Formula  Space group  System  Functional  Remark  Result
europium hydride bromide (EuHBr)  P4/nmm  Na at the Eu position, 25% Na-doped  r2SCAN meta-GGA  -  total spin moment per cell 20 Bohr magnetons; max. atomic spin moment m$_{s}$ 6.567 Bohr magnetons
ordered Mg$_{0.25}$Cd$_{0.25}$Hg$_{0.5}$S  I$\bar{4}$2m  Tl at the Cd position, substitution level 1/8  DFT (PBEsol)  doubtful: the moment doesn't fit the electron count, so bands are partly filled on this k-mesh  total spin moment per cell 0.750 Bohr magnetons; max. atomic spin moment m$_{s}$ 0.132 Bohr magnetons
Fr2Ag2HfSe4  C2  Hg substituting for Ag (site 1 of 2), 1 in 8  DFT (PBEsol)  doubtful: the moment doesn't fit the electron count, so bands are partly filled on this k-mesh  total spin moment per cell 0.502 Bohr magnetons; max. atomic spin moment m$_{s}$ 0.104 Bohr magnetons
NaAg3HfS4  P-43m  neutral Hf vacancy, 36-atom cell  rSCAN  doubtful: the moment doesn't fit the electron count, so bands are partly filled on this k-mesh  total spin moment per cell 2.446 Bohr magnetons; max. atomic spin moment m$_{s}$ 0.246 Bohr magnetons
F1 H4 Na5  R$\bar{3}$m  neutral H interstitial, supercell of 30 atoms  DFT-LDA  doubtful  total spin moment per cell 0.250 Bohr magnetons; max. atomic spin moment m$_{s}$ 0.056 Bohr magnetons
zirconium pyrovanadate (ZrV$_{2}$O$_{7}$)  Pa$\bar{3}$  Ir at the Zr position, substitution level 1/4  DFT (PBEsol)  -  total spin moment per cell 1 Bohr magnetons; max. atomic spin moment m$_{s}$ 0.426 Bohr magnetons
PdGeSe3  C2/m  Sb substituting for Se (site 1 of 3), 1 in 18  rVV10  -  total spin moment per cell 1 Bohr magnetons; max. atomic spin moment m$_{s}$ 0.265 Bohr magnetons
ordered In$_{0.5}$Al$_{0.5}$P$_{0.125}$As$_{0.875}$  R3m  neutral vacancy on the As sublattice (site 5 of 7), supercell of 48 atoms  HSE06 hybrid DFT  doubtful  total spin moment per cell 0.500 Bohr magnetons; max. atomic spin moment m$_{s}$ 0.075 Bohr magnetons
Ba1 Mo1 N4 Sr2  Pmn2$_{1}$  O at the N position (site 1 of 3), substitution level 1/16  DFT (PBEsol)  -  total spin moment per cell 0.968 Bohr magnetons; max. atomic spin moment m$_{s}$ 0.150 Bohr magnetons
O1 Te1 Zr1  P4/nmm  I at the Te position, substitution level 1/8  DFT-LDA  doubtful  total spin moment per cell 0.000 Bohr magnetons; max. atomic spin moment m$_{s}$ 0.000 Bohr magnetons
rhombohedral barium metatitanate  R3m  Rb at the Ba position, substitution level 1/9  HSE06 hybrid DFT  doubtful  total spin moment per cell 0.986 Bohr magnetons
CsAuI4O12  C2  neutral I vacancy (site 1 of 2), 36-atom cell  DFT-LDA  -  total spin moment per cell 1 Bohr magnetons; max. atomic spin moment m$_{s}$ 0.620 Bohr magnetons
Hg1 Pb2 Sr4  R$\bar{3}$m  In at the Pb position, substitution level 1/8  r2SCAN+rVV10  doubtful  total spin moment per cell 0.376 Bohr magnetons; max. atomic spin moment m$_{s}$ 0.101 Bohr magnetons
potassium iododichloride (KICl$_{2}$)  R$\bar{3}$m  neutral H interstitial defect, supercell of 28 atoms  r2SCAN meta-GGA  -  total spin moment per cell 1 Bohr magnetons; max. atomic spin moment m$_{s}$ 0.307 Bohr magnetons
w-indium mononitride  -  Co at the In position, substitution level 1/18  DFT (PBEsol)  -  total spin moment per cell 4.075 Bohr magnetons; max. atomic spin moment m$_{s}$ 2.624 Bohr magnetons
alpha-nickel(II) molybdate  -  Ga at the Ni position (site 1 of 2), substitution level 1/4  LDA+SOC  -  total spin moment per cell 4.993 Bohr magnetons; max. atomic spin moment m$_{s}$ 1.375 Bohr magnetons; max. abs. orbital moment on a single atom 0.153 Bohr magnetons